First-principles data

bare Ru(0001) versus methylated amorphous SiO2 (a model of SiOCH), with 2.8 Si-CH3 and 1.4 OH per nm², initial uptake of tricarbonyl(trimethylenemethane)ruthenium after the inhibitor benzaldehyde (100 Pa; a full layer wherever it stays), precursor at 10 Pa / transition-state theory on r2SCAN+rVV10 (no better than guessing on published processes) (remark: this method missed its lab check on sticking probabilities; first steps on ideal surfaces, not a film's selectivity; one patch of a glass that a learned potential made; the slab may have a lower form; this approach missed its lab check on selectivity; uptake on Ru(0001) may be too high; uptake on SiOCH is rough) / base-10 logarithm of the uptake rate on Ru(0001) relative to SiOCH at 150 °C: -6.5
borophosphosilicate glass (Si28B6P4O75, B:P:Si = 3:2:14), reaction P-O + NH3 → P-NH2 + H-O of one molecule with one P-O bond, for cleavage of one typical P–O bond of length 1.58 Å, P center bound to 4 O, departing O bound to 1 B and 1 P, P–O–B angle 140° / r2SCAN+rVV10 (remark: the glass is a bond-switching model; other bonds change too) / ΔE_ZPE (free gas + empty glass → pre-reactive complex): 0.19 eV / change in zero-point energy on reaction (from the free molecule and the empty glass): 0.10 eV
Nb at the Σ17 (530)[001] symmetric tilt boundary in bcc Mo, 0.87 nm² per solute atom / PBEsol (remark: only its sign in r2SCAN was checked against measurements) / Rice-Wang strengthening energy per solute atom (positive = strengthening, negative = embrittling), solute left at its as-cleaved site: 0.04 eV
Si(100)-(2×1), with one Cl on each dimer atom, one impact of a neutral 35 eV Ar atom, incident along the normal, on a line that passes 1.91 Å from Si 1.2 Å below the top and 0.14 Å from Si 2.5 Å below the top, slab at 0 K, depths below the host's highest atom, negative above it / r2SCAN molecular dynamics (remark: one trajectory, not a mean) / E_kin,slab(t = 31.4 fs): 0.26 eV / E_kin,slab(t = 36.5 fs): 0.33 eV / E_kin,slab(t = 48.7 fs): 9.11 eV / E_kin,slab(t = 89.1 fs): 17.03 eV / E_kin,slab(t = 254.7 fs): 5.05 eV / E_kin,slab(t = 380.7 fs): 3.43 eV
aluminum- and silicon-doped Pca2_1 Hf0.5Zr0.5O2 with the two dopants on 6.25% and 3.12% of the cation sites respectively and 1.56% of the O sites vacant for charge compensation, cell relaxed to zero stress, single Zr15Hf14Al2SiO63 SQS, all units switched together through Pbcm, oxygen penetrating the cation planes / HSE06 on r2SCAN+rVV10 geometries (remark: not checked against measurements; the polar phase is strongly distorted) / ferroelectric switching barrier: 177.4 meV per formula unit
non-crystalline SiO2 carrying 4.1 OH per nm² of surface, C atom (in a molecule with no bond to the surface; bonded to 2 H, C and Ga; one of 3 alike) of intact adsorbed GaEt3, coverage = 0.69/nm2 / PBEsol ΔSCF on r2SCAN+rVV10 geometries (remark: its lab check passed, but had no case like this; one small patch, and a learned potential made the glass; the surface is metastable, as it has a lower form) / C 1s core-electron binding energy (CEBE) from the adsorbate-free substrate's vacuum level on a scale anchored to one measured line: 288.28 eV
IGZO (P2/m, no. 10), H–F defect pair (H_{i}–F_{i}), Ga and Zn ordered in rows, charge 0, atom: F with 1 Ga at 1.93 Å, 2 Zn at 1.99 to 2.04 Å and 3 O at 2.24 to 2.32 Å, part of the defect / HSE06 ΔSCF on r2SCAN geometries (remark: such values missed their lab check, which had only other elements) / F 1s BE shift referenced to the fluorine-on-oxygen defect with charge +1: -1.47 eV
O vacancy near the o-Hf0.5Zr0.5O2(100)/a-SiO2 interface, 0.3 Å into the orthorhombic Hf0.5Zr0.5O2 from interface 2, at a site bonded to 1 Hf + 1 Si + 1 Zr, Fermi level at the VBM of orthorhombic Hf0.5Zr0.5O2, against O2 molecules / r2SCAN (remark: one site in one model; not checked against measurements) / defect formation energy in charge state 0: 5.83 eV
gallium(III) nitride, vacancy–Al defect pair (Va_{Ga}–Al_{Ga}), q = 0, S = 3/2, approximate Cs symmetry / HSE06 / sum of Al atomic spin populations: 0.00 electrons / sum of Ga atomic spin populations: -0.05 electrons / sum of N atomic spin populations: 3.05 electrons
dissociative electron capture by gaseous Pd(PF3)2 to form the Pd(PF3)⁻ anion and neutral PF3 / r2SCAN-D4//ωB97X-D3(BJ) (remark: not checked against measurements) / thermochemical threshold at 0 K: 0.60 eV
the gas-phase dissociative electron attachment e⁻ + Zn(OMe)2 → Zn(OMe) + OCH3⁻ / CCSD(T)//ωB97X-D3(BJ) (remark: not checked against measurements) / thermochemical threshold at 0 K: 2.17 eV
Si–N bond cleavage in the silicon nitride cluster model Si(NH2)3-N(SiH3)2 by F⁻ with NH4⁺ in aqueous solution, with 3 extra water molecules treated explicitly, 1 mol L⁻¹ preassembled etchant, via an associative pathway / ωB97M-V/SMD//B3LYP-D4 (remark: this method missed its lab check; probably overstates the barrier, as another protonated group would leave first; ωB97M-V's Si-N barriers are far below those from measured etch rates) / in vacuo electronic energy contribution to the free energy of activation at 25 °C: 72.4 kJ mol⁻¹ / continuum solvation contribution to the Gibbs energy of activation at 25 °C: 6.5 kJ mol⁻¹ / zero-point vibrational energy (ZPVE) contribution to the Gibbs energy of activation at 25 °C: -6.9 kJ mol⁻¹ / thermal correction to ΔH‡ at 25 °C (ZPE not included): 0.3 kJ mol⁻¹ / −TΔ‡S (25 °C): -2.4 kJ mol⁻¹